Simulation summary

Task: estimate the PBEsol result for Hf3GeSn2 (space group P3m1).
Answer: formation enthalpy 0.0 eV/atom

Q: What does optB88-vdW give for orthorhombic Ge3S2Se (space group Cmcm) (remark: doubtful: it includes the strain energy of another functional's geometry)?
A: The formation enthalpy is -0.4 eV/atom.

Q: What does r2SCAN+D3(BJ) give for triclinic Ga2SnSi3O11 (space group P1)?
A: The formation enthalpy is -2.4 eV/atom.

Task: estimate the WC result for BaB2SnO6 (space group R-3) (remark: doubtful: it includes the strain energy of another functional's geometry).
Answer: formation enthalpy -2.5 eV/atom

Task: estimate the PBEsol result for cubic Mn3Ga (space group Fm-3m).
Answer: formation enthalpy -0.1 eV/atom

Task: estimate the PBEsol result for tetragonal KMgAgTe2 (space group I-4m2).
Answer: formation enthalpy -0.7 eV/atom

Q: What does PBEsol give for CaIn2GaAl (space group I-4m2)?
A: The formation enthalpy is -0.2 eV/atom.

Task: estimate the PET-OMat-S (machine-learned potential) result for trigonal Ti3Zn2Ga (space group P-3m1).
Answer: formation enthalpy -0.3 eV/atom

Q: What does HSE06 give for orthorhombic Hf2AlSi2 (space group Immm)?
A: The formation enthalpy is -0.7 eV/atom.

Task: estimate the mBEEF result for monoclinic CaO2 (calcium dioxide) (space group C2/c).
Answer: formation enthalpy -2.2 eV/atom
When CaO2 (tetragonal, I4/mmm) is measured, the formation enthalpy is -156.4 kcal/mol (298 K).

Task: estimate the MACE-MPA-0 (machine-learned potential) result for VSi (space group P213).
Answer: formation enthalpy -0.4 eV/atom

Q: What does HSE06 give for orthorhombic TiGa (space group Pnma)?
A: The formation enthalpy is -0.5 eV/atom.